low-density a-InGaZnO4 (ρ = 5.24 g/cm³), O atom (neighbours Zn at 1.93 Å (which has 3 O), In at 2.11 Å (5 O), In at 2.14 Å (5 O); 3.42 Å from the defect) at an O vacancy (charge +2; the missing O was bonded to 2 Ga and 1 Zn; nearest metals Ga at 2.2 Å, Zn at 2.3 Å, Ga at 2.6 Å, Zn at 3.0 Å and Ga at 3.3 Å)
functional: LAK on r2SCAN geometries
remark: such values missed their lab check; a learned potential made the glass; the structure isn't a minimum in HSE06; includes a lasting rearrangement of the glass
¹⁷O quadrupole coupling constant (C_Q): 4.77 MHz
η (EFG): 0.25